Calculated properties

compound & case & theory & remark & result \\
\hline
(10-10) surface of β-Si$_3$N$_4$ bearing 4.5 NH$_2$ and 4.5 NH per square nanometer & band of the rock of NH2 bonded to Si (2 modes per cell) at the reacting site before the step N-H* + SiMe3(NMe2) → N-SiMe3* + HNMe2, 1.3 nm² cell & HSE06-D3(BJ) & not checked against measurements & infrared intensity I$_⊥$ (per cell, field perpendicular to the surface plane) 0.2 km/mol \\
fluorinated monoclinic HfO2(-111), with 18.3 F per nm² & recoil ejection of O from the surface, kick along the outward normal to the O atom, which has 4 O-Hf bonds to the surface and lies 2.94 Å below the highest atom, 1.31 nm² cell at 0 K, one trajectory after a recoil of 18.95 eV & r2SCAN molecular dynamics & - & mag. moment on the O (atomic spheres, 3.61 fs) 0.00 Bohr magnetons; mag. moment on the O (atomic spheres, 7.53 fs) 0.00 Bohr magnetons; mag. moment on the O (atomic spheres, 11.42 fs) 0.27 Bohr magnetons; mag. moment on the O (atomic spheres, 17.45 fs) 0.29 Bohr magnetons; mag. moment on the O (atomic spheres, 24.92 fs) 1.03 Bohr magnetons; mag. moment on the O (atomic spheres, 35.44 fs) 1.27 Bohr magnetons \\
cleavage of the Si-Si linkage in the Si cluster model SiH$_3$-SiH$_3$ by H2O in aqueous solution & 4 further explicit waters, in pure water, associative path & DLPNO-CCSD(T)/CBS//B3LYP-D4 plus ωB97M-V/SMD solvation & this method missed its lab check & Gibbs energy of activation at 25 °C taken as the largest increase from the reactants or any preceding minimum 143.1 kJ mol⁻¹; log10 of the pseudo-first-order Eyring rate constant per bond in s⁻¹ at 25 °C in pure water -12.3 \\
reaction Mo((CH3)3CN)2(N(CH3)2)2* → Mo(CH3C(CH2)(CH3)N)((CH3)3CN)(N(CH3)2)2* + H* on Si-terminated tetragonal MoSi2(112) precovered with 19.4 Mo per nm² & 1.65 nm² cell & RPBE//rev-vdW-DF2 & an adsorbed state may be short-lived & forward activation barrier from the adsorbed reactant 0.65 eV \\